When As2 Ga1 In1 S1 Zn1 (Cm) (donors: 5, acceptors: 5, bias: 0.3) is calculated with HSE06 with spin-orbit coupling, on the junction's k-mesh, the calculated band gap of the junction material with spin-orbit coupling is 1.23 eV.

When Ag3 Be1 Cu1 S1 Se7 Si2 Zn1 (P1) (donors: 10, acceptors: 10, bias: 0.3) is calculated with HSE06 with spin-orbit coupling, on the junction's k-mesh, the calculated band gap of the junction material with spin-orbit coupling is 2.25 eV.

When Ga1 In7 Se8 (R3m) (donors: 5, acceptors: 5, bias: 0.3) is calculated with HSE06 with spin-orbit coupling, on the junction's k-mesh, the calculated band gap of the junction material with spin-orbit coupling is 1.25 eV.

We ran HSE06 with spin-orbit coupling, on the junction's k-mesh on Ag4 Be1 Mg1 Se8 Si2 (P-4) (donors: 10, acceptors: 10, bias: 0.3) and found that its calculated band gap of the junction material with spin-orbit coupling is 2.23 eV.

When As3 Ga1 In2 Mg3 Se3 (Pmm2) (donors: 5, acceptors: 5, bias: 0.3) is calculated with HSE06 with spin-orbit coupling, on the junction's k-mesh, the calculated band gap of the junction material with spin-orbit coupling is 1.28 eV.

When As4 Ga4 S1 Zn1 (Imm2) (donors: 5, acceptors: 5, bias: 0.3) is calculated with HSE06 with spin-orbit coupling, on the junction's k-mesh, the calculated band gap of the junction material with spin-orbit coupling is 1.49 eV.

When KMg2BiSe (P21/c) (donors: 10, acceptors: 10, bias: 0.3) is calculated with HSE06 with spin-orbit coupling, on the junction's k-mesh, the calculated band gap of the junction material with spin-orbit coupling is 1.36 eV.

When Mg4InGa3Sb4Se4 (Pm) (donors: 5, acceptors: 5, bias: 0.3) is calculated with HSE06 with spin-orbit coupling, on the junction's k-mesh, the calculated band gap of the junction material with spin-orbit coupling is 1.40 eV.

When As1 In1 Mg1 Se1 (P3m1) (donors: 5, acceptors: 5, bias: 0.3) is calculated with HSE06 with spin-orbit coupling, on the junction's k-mesh, the calculated band gap of the junction material with spin-orbit coupling is 1.21 eV.